DFT results

At the HSE06 on r2SCAN+rVV10 geometries level, an unsupported 8-cation-layer (101) slab cleaved from ferroelectric o-Hf0.5Zr0.5O2 (Pca21) (polar axis c, Hf and Zr in alternate planes, with 1 × (OH⁻ added on the positive face and H⁺ added on the negative face) per 37 Å² cell) (remark: not checked against measurements; sensitive to the arrangement of H) shows a vacuum level (VL) offset of the +P face with respect to the −P face of 0.23 eV and an ionisation potential shift relative to the clean slab (measured from the bulk valence band maximum, averaged over the two faces) of -0.48 eV.